{"compound": "tetragonal strontium titanate", "space_group": "I4/mcm, No. 140", "system": "Ti vacancy, net charge -4 e", "method": "r2SCAN meta-GGA", "remark": "such values missed their lab check, which had only other elements", "Sr 3d ΔBE (initial state, defective minus perfect crystal, 8-atom average at 3.2 Å from the defect center) [eV]": 0.05, "Ti 2p ΔBE (initial state, defective minus perfect crystal, 6-atom average at 3.9 Å from the defect center) [eV]": -0.66}